Calculated properties

When Sc6Al2O in Fm-3m is calculated with r²SCAN, the a-axis length is 8.829 angstrom. We ran r2SCAN+rVV10 on the (100) facet of Ta3Ni4 in I4/mmm (film thickness 6.3 Å) and found that its density of states N(E) averaged over approximately EF ± 0.2 eV is 0.953 states/eV per atom. We ran MACE-MPA-0 (machine-learned potential) on Ni2SnSb in P-6m2 and found that its polycrystalline shear modulus in the Voigt-Reuss-Hill approximation is 50.88 GPa, its Young's modulus (Voigt–Reuss–Hill average) is 131.4 GPa, its elastic constant C11 is 163.3 GPa, its elastic constant C12 is 91.92 GPa, its elastic constant C13 is 66.90 GPa and its elastic constant C33 is 169.3 GPa. We ran HSEsol on a neutral vanadium-site vacancy in NbVW in Imma (calculated in a cell of 36 atoms) and found that its density of states N(E) averaged over approximately EF ± 0.4 eV is 0.447 states/eV per atom. When the (001) facet of Sc4CSn2 in I4/mmm (film thickness 7.4 Å) is calculated with r²SCAN, the surface energy is 0.67 J m-2. When substitutional germanium on the indium site in CuAu-ordered copper indium disulfide (1 out of 8) is calculated with r²SCAN, the a-axis length is 3.928 angstrom, the lattice constant c is 5.477 angstrom, the average distance from the dopant site to its 4 nearest neighbors is 2.450 angstrom and the relative change in volume per atom is -0.406 %. When La2MnGaO6 in R-3 is calculated with r²SCAN, the density of states N(E) averaged over approximately EF ± 0.4 eV is 0.174 states/eV per atom, the electron spin polarization in an energy window around EF is 100 % and the maximum atom-resolved spin moment is 3.513 μ_B. When a (100)-cut slab of TlInSe (approximately 11 Å thick, indexed in the ordered unit cell, with Cs on the outermost Tl sites) is calculated with vdW-DF2, the ionization energy is 1.88 eV. We ran optB86b-vdW on Sr2PbB3P3O15 in C2 and found that its computed bandgap energy is 4.92 eV. We ran LDA on a neutral Zr vacancy in ZrCo4P2 in P42/mnm (28-atom cell, from the pure elements) (remark: doubtful: it includes the strain energy of another functional's geometry) and found that its formation energy is 4.31 eV. When the (11-20) facet of Y3C2 in P-3m1 (film thickness 3.6 Å) is calculated with HSE06, the computed bandgap energy is 0.00 eV. We ran optB86b-vdW on the (110) facet of HfIr2Zn in Fm-3m (film thickness 4.4 Å) and found that its WF is 4.57 eV. We ran HSE06+D3 on an ultrathin sheet of Mo4S5Se2Te in Pm (1L) and found that its average nearest-neighbour interatomic distance is 2.424 angstrom, its vertical height h between the lowest and highest atoms is 3.663 angstrom, its a-axis length is 3.213 angstrom and its unit cell dimension b is 11.07 angstrom. When the (10-10) facet of Y3Sb2S in P-3m1 (film thickness 14.4 Å) is calculated with r²SCAN, the WF is 3.35 eV. We ran PBEsol on the (11-20) facet of MgSc4AgZn2 in R-3m (film thickness 7.2 Å) and found that its computed bandgap energy is 0.00 eV. When substitutional tin on the aluminum site (site 2 of 3) in Sr2AuAg3Al4 in C222 (1 out of 12) is calculated with r2SCAN+SOC, the density of states N(E) averaged over approximately EF ± 0.4 eV is 0.427 states/eV per atom. We ran rev-vdW-DF2 on a neutral vanadium-site vacancy in TiVAl2 in P4/mmm (36-atom cell, μi = μi(pure element)) (remark: doubtful: it includes the strain energy of another functional's geometry) and found that its formation energy is 1.45 eV. When Ta3Ru4Al in P4/mmm is calculated with MS-PBEl, the density of states N(E) averaged over approximately EF ± 0.2 eV is 0.599 states/eV per atom. We ran HSE06 on a neutral Na vacancy in Na2FeSe2 in Ibam (30-atom cell) (remark: not the ground state; doubtful: the cells may differ in a second way, such as a distortion that only some of them made, so their differences needn't come from the stated change) and found that its computed largest Eg near the Fermi energy is 1.874 eV and its computed electronic gap between occupied and empty levels is 1.874 eV. We ran DD-RSH-CAM on substitutional chlorine on the fluorine site in yttrium selenide fluoride in P4/nmm (1 out of 16) and found that its computed largest Eg near the Fermi energy is 2.240 eV and its computed electronic gap between occupied and empty levels is 2.240 eV. When the (010) surface of FeNb2O6 in C2/m (7.5 Å film) is calculated with HSEsol, the ionization energy is 5.48 eV. When the (10-10) surface of LaScCu4 in P6/mmm (7.3 Å film) is calculated with HISS, the WF is 3.75 eV. When MnPb2 in I4/mcm is calculated with PBEsol (remark: not the ground state), the density of states N(E) averaged over approximately EF ± 0.4 eV is 0.770 states/eV per atom, the electron spin polarization in an energy window around EF is -28.77 % and the maximum atom-resolved spin moment is 3.224 μ_B. We ran r²SCAN on a (111)-cut slab of CoPt3 (≈11 Å thick, Co → Ti substitution at the outermost Co sites) and found that its total magnetic moment per atom is 0.48 μ_B/atom. When the (11-20) facet of TiCoAl2 in R-3m (film thickness 6.9 Å) is calculated with r2SCAN+rVV10, the WF is 3.88 eV. When MnCo4Ge6 in I-42m is calculated with PBEsol, the total magnetic moment per atom is 0.41 μ_B/atom. When Pd7In in I4/mmm is calculated with r²SCAN, the atomic volume is 15.4 Å³/atom. When a neutral tungsten antisite on the tantalum site in TaWO4 in Cm (calculated in a cell of 36 atoms) is calculated with r²SCAN, the density of states N(E) averaged over approximately EF ± 0.4 eV is 0.255 states/eV per atom. When substitutional copper on the bismuth site in SrBi2O6 in P-31m (1 out of 6) is calculated with r2SCAN+rVV10, the computed largest Eg near the Fermi energy is 1.031 eV and the computed electronic gap between occupied and empty levels is 1.031 eV. In the lab, undoped SrBi2O6 (P-31m) shows an optical gap of 2.0 eV (diffuse reflectance). We ran PBEsol on RuTlF6 in R-3m and found that its elastic constant C44 is 4.78 GPa, its maximum atom-resolved spin moment is 2.069 μ_B, its Hill-averaged Poisson ratio is 0.326, its longitudinal sound velocity vl (polycrystalline) is 2.273 km s⁻¹, its polycrystalline transverse sound velocity is 1.156 km s⁻¹ and its Debye temperature ΘD from the average sound velocity is 153.2 K. When substitutional barium on the yttrium site in YInSe2 in R-3m (1 out of 7) is calculated with revTPSS, the computed largest Eg near the Fermi energy is 0.780 eV and the computed electronic gap between occupied and empty levels is 0.000 eV. We ran HSEsol on the (110) facet of RuPdGa2 in Fm-3m (film thickness 10.7 Å) (remark: doubtful: it includes the strain energy of another functional's geometry) and found that its surface energy is 1.47 J m-2.